| compound | symmetry | case | method | remark | result |
|---|---|---|---|---|---|
| hexagonal Rh₆MgP₄ | No. 187 | - | DFT (r2SCAN) | doubtful: it includes the strain energy of another functional's geometry | heat of formation -0.79 eV atom⁻¹ |
| trigonal ZnCd₅S₅Se | No. 156 | P = 1 GPa | HSE06@PBE | - | computed Eg^dir 1.574 eV |
| tetragonal Hf₂CaBaO₆ | No. 123 | P = 10 GPa | DFT (r2SCAN) | doubtful | orientationally averaged effective hole mass (harmonic average) 1.238 m_e |
| WMo3N2 | Cm | -4.5% biaxial strain in the (001) plane, other dimensions held | DFT (r2SCAN) | - | mean nearest-neighbour (NN) spacing 2.049 angstrom; min. Mo–1NN distance 2.034 angstrom; d_max from Mo to its first coordination shell 2.137 angstrom |